Computed values

formula	symmetry	system	functional	remark	result
tetragonal WGeSi	I4mm, no. 107	Al incorporated on the Si sublattice (Al_Si), sublattice concentration 1/9	GGA-PBEsol	-	density of electronic states g(E) within roughly 0.4 eV on either side of the Fermi level 0.215 states/eV per atom
monoclinic In2HfSiO7	Cm, no. 8	-	GGA-PBE	doubtful: it includes the strain energy of another functional's geometry	E_f -2.3 eV atom⁻¹